With HSEsol, we obtain for CsCl-type CsI (Pm-3m) a calculated band gap of 4.5 eV. When CsI (Pm-3m) is measured, the band gap is 6.0 eV (approximate, undoped). With PBE, we obtain for trigonal YGaP2 (P3m1) (remark: without LO-TO splitting) a highest zone-center phonon frequency of 334 cm-1. With LAK, we obtain for monoclinic AlGa2BN4 (Pm) a volume of 10 Å³/atom. Calculations on layered LiCoO2 (+1% biaxial strain in the (0001) plane) with PBE yield a strain normal to the (0001) plane of -0.595 %. With PBEsol, we obtain for a sheet of CdBr2 a lowest optical phonon at the zone centre (negative if imaginary) of 74.86 cm⁻¹. With PBEsol, we obtain for tetragonal Tl3ZnCl5 (I4/mcm) (remark: doubtful) a hole mass (harmonic mean over directions) of 1.220 m_e. With PET-OMat-S (machine-learned potential), we obtain for tetragonal LaNi2Ge2 (I4/mmm) (+0.5% uniaxial strain along [001]) a lowest optical phonon at the zone centre (negative if imaginary) of 56.25 cm⁻¹. With LDA, we obtain for rhombohedral Hf2RuNiSi2 (R-3m) (at 3 GPa) a volume of 16 Å³/atom. With LAK, we obtain for cubic Fe5CdO8 (F-43m) (at 6 GPa) a density of states within about 0.4 eV of the Fermi level of 0.318 states/eV per atom, a spin polarisation near the Fermi level of -50.34 % and a largest spin moment on one atom of 4.003 μB. Calculations on orthorhombic CoFe (Cmmm) (+2.25% uniaxial strain along [001], other dimensions held) with rSCAN yield a density of states within about 0.2 eV of the Fermi level of 0.506 states/eV per atom, a mean Fermi velocity of 5.547 10⁵ m/s, a spin polarisation near the Fermi level of -48.51 % and a largest spin moment on one atom of 2.797 μB. Experiment gives unstrained CoFe (CuZn type, Pm-3m) an ordered moment of 3 μB (for Fe, ordered state). With rSCAN, we obtain for Ti2MoW3Al10 (P4mm) a density of states within about 0.4 eV of the Fermi level of 0.500 states/eV per atom. Calculations on monoclinic MgGePb2N4 (C2) with PBEsol yield a volume of 15 Å³/atom. With PBEsol, we obtain for Zr6CoAl2 (P-62m) (+4.5% uniaxial strain along [11-20]) a lattice constant a of 7.864 Å, a lattice constant c of 3.250 Å, a density of 6.129 g/cm³, a mean distance to the nearest neighbour of 2.760 Å, a shortest distance from Zr to its first shell of neighbours of 2.562 Å and a longest distance from Zr to its first shell of neighbours of 3.321 Å. When unstrained Zr6CoAl2 (β1-K2UF6 type, P-62m) is measured, a = 7.93, c = 3.31 Å (X-ray powder diffraction) and the density is 6.08 g/cm³ (X-ray density, X-ray powder diffraction). Calculations on Ca2WVO6 (P21/c) with PBE+U yield a volume of 12 Å³/atom. With PBE, we obtain for orthorhombic MnCoPd3Pt3 (Pmm2) (on the lattice of MnCoPd3Ni3) a net magnetic moment of 0.9 μB/atom. With HSE06@PBE, we obtain for rhombohedral AuAgI2 (R3m) a calculated smallest direct gap of 1.142 eV. With r2SCAN, we obtain for hexagonal KCo2Zn9 (P6/mmm) (at 9 GPa) a density of states within about 0.4 eV of the Fermi level of 0.613 states/eV per atom. With WC, we obtain for cubic BaF2 (Fm-3m) a lowest optical phonon at the zone centre (negative if imaginary) of 182.6 cm⁻¹. With MACE-MPA-0 (machine-learned potential), we obtain for monoclinic Co2Pt5NiSi8 (Cm) a bulk modulus of 188 GPa. With PBEsol, we obtain for tetragonal Cs2Ge2Cl3Br3 (P4mm) (on the lattice of Cs2Sn2Cl3Br3) a hole mass (harmonic mean over directions) of 0.153 m_e. Calculations on FeCoPdNi (Pmmm) with PBE yield a density of states within about 0.2 eV of the Fermi level of 0.670 states/eV per atom, a spin polarisation near the Fermi level of -57.93 % and a largest spin moment on one atom of 2.893 μB. With PBEsol, we obtain for orthorhombic Pt2GeSi (Pmn2_1) (+1.5% biaxial strain in the (001) plane) a density of states within about 0.2 eV of the Fermi level of 0.251 states/eV per atom. Calculations on tetragonal AgTlI2 (I4/mcm) (-0.5% biaxial strain in the (001) plane) with SevenNet-0 (machine-learned potential) yield a lowest optical phonon at the zone centre (negative if imaginary) of 13.15 cm⁻¹. Calculations on hexagonal Al2NP (P-6m2) with PBE+D3(BJ) (remark: doubtful: it relaxed to a cell whose proportions differ from the given one's by over 8%) yield a formation energy of 0.2 eV/atom.